Computed values

Task: estimate the r²SCAN result for a P_O center (site 4 of 11) in Ca5Ge3O11 (P-1, no. 2) (1/22 substitution).
Answer: calculated width of the largest electronic gap close to E_F 2.005 eV and calculated gap between the highest occupied and lowest unoccupied levels 1.153 eV

Q: What does HSE give for a neutral P_In center in In2Ga2P3As (Amm2, no. 38) (calculated in a cell of 32 atoms)?
A: The calculated width of the largest electronic gap close to E_F is 0.605 eV and the calculated gap between the highest occupied and lowest unoccupied levels is 0.605 eV.